Simulation summary

| compound | space group | system | functional | remark | result |
|---|---|---|---|---|---|
| VNb2TaO8 | Cmm2, #35 | - | PBEsol | - | average DOS within approximately ±0.4 eV of the Fermi level 0.472 states/eV per atom; DOS spin polarization near EF 27.82 %; largest atomic spin magnetic moment 1.936 μ_B |
| Sr2VAl3O8 | P21 | - | r2SCAN | - | magnetic moment per atom 0.14 μB/atom |
| Hg3Bi2 | P-3m1, #164 | - | PET-OMAD-S (machine-learned potential) | doubtful: it relaxed to a cell whose proportions differ from the given one's by over 8% | single-crystal elastic constant C44 12.83 GPa |
| BaSrZr2O6 | Amm2, #38 | - | SevenNet-0 (machine-learned potential) | - | wavenumber of the lowest-lying optical phonon at the Brillouin zone centre (negative if imaginary) -32.56 cm-1 |
| In3Ga | Cmmm, #65 | -1.5% biaxial strain parallel to (100) | PBEsol | - | average DOS within approximately ±0.2 eV of the Fermi level 0.396 states/eV per atom; mean biaxial stress (tension positive) -1.354 GPa |
| CsCaH3 | Pm-3m, #221 | - | GW (G0W0 from PBE) | - | calculated minimum direct band gap 5.341 eV |
| HfZr2SiO8 | I-42m, #121 | - | PBEsol | - | electron effective mass m* 1.40 m₀ |
| GaBNSb | P-6m2, #187 | - | PBE+D3(BJ) | without LO-TO splitting | highest-frequency Γ mode without LO–TO splitting 903 cm-1 |